First-principles data

La2MnTi3O10 in I-4m2 by DFT-PBEsol → formation energy -3.1 eV/atom
B2Al4N3Sb3 in P3m1 by PET-MAD-S 1.6 (machine-learned potential) (remark: doubtful: it includes the strain energy of another functional's geometry) → formation energy -0.1 eV/atom
KInSe2 in I-42d by DFT-PBE → formation energy -0.9 eV/atom
Cd2TiMnO6 in P4/mmm by DFT-r2SCAN (remark: doubtful: it includes the strain energy of another functional's geometry) → formation energy -1.9 eV/atom